Calculated properties

r²SCAN predicts that the Ag$_\text{K}$ defect (site 1 of 2) in ZrPbK$_{2}$Se$_{4}$ (P2/m, no. 10) (1 in 8) has a substitution energy E$_{sub}$ of 2.8 eV.

HSE predicts that InAu$_{4}$ (I4/m, no. 87) has a computed band gap E$_{g}$ of 0.0 eV.

HSE predicts that LiNaK$_{2}$Te$_{2}$ (P$\bar{4}$m2, no. 115) has a computed band gap E$_{g}$ of 3.0 eV.

GGA-PBEsol gives a (111) slab of WNb (about 7 Å thick, with Ta for the outermost Nb) a work function φ of 3.7 eV.

WC predicts that a (0001) slab of Cu$_{4}$Co (about 10 Å thick ({111} on the underlying cubic axes)) has a work function φ of 5.0 eV.

optB88-vdW predicts that TlCaSCl (R3m, no. 160) has an effective mass of electrons of 1.29 m0.

HSE predicts that the (11$\bar{2}$0) SnGe$_{3}$ surface (R$\bar{3}$, no. 148) (10.3 Å film) has a work function φ of 4.7 eV.

HSE gives Sn$_{2}$InPt$_{9}$ (P4/mmm, no. 123) a mean density of states in a window of roughly ±0.4 eV centred on E$_{F}$ of 0.379 states/eV per atom.

GGA-PBEsol predicts that Li substituting for Sn (site 1 of 3) in AuSn4Sb3 (Pmn21) (1 in 16) has a substitution energy E$_{sub}$ of -0.6 eV.

r²SCAN gives the (110) ZnCuAs surface (F$\bar{4}$3m, no. 216) (4.1 Å film) a mean NN distance of 2.416 Å, a height difference between the highest and lowest nuclei in the film of 2.733 Å and a minimum nearest-neighbour distance of 2.369 Å.

GGA-PBEsol gives the Li$_\text{Mg}$ defect (site 2 of 3) in Cu$_{4}$RhMg$_{5}$ (P4/mmm, no. 123) (1 in 20) a mean density of states in a window of roughly ±0.4 eV centred on E$_{F}$ of 0.313 states/eV per atom.

r²SCAN predicts that the (10$\bar{1}$0) Sn$_{6}$CuAu$_{3}$Pd$_{2}$ surface (P$\bar{3}$m1, no. 164) (3.6 Å film) has a mean density of states in a window of roughly ±0.2 eV centred on E$_{F}$ of 0.594 states/eV per atom.

DFT-LDA predicts that CdAg$_{2}$GeSe$_{3}$Te (Amm2, no. 38) (remark: doubtful: it includes the strain energy of another functional's geometry) has a heat of formation of -0.1 eV atom⁻¹.

DFT-LDA predicts that a neutral Te vacancy (3-fold site) in LaZrTe3 (C2/m) (30-atom cell, from the pure elements) (remark: doubtful: it includes the strain energy of another functional's geometry) has a ΔE$_{f}$ of 3.8 eV.

GGA-PBEsol predicts that the Ca$_\text{Y}$ defect in Co$_{2}$ZrY (P4/mmm, no. 123) (1 in 8) has a mean density of states in a window of roughly ±0.4 eV centred on E$_{F}$ of 0.776 states/eV per atom, a spin polarization ratio near the Fermi energy of -3.75 %, a net μ$_{spin}$ per cell of 6.441 μB and a largest atomic spin magnetic moment of 0.601 μB.

r²SCAN gives the (110) surface of La2Ni2Au (Cmmm) (11.3 Å film) a surface energy γ of 1.2 J m⁻².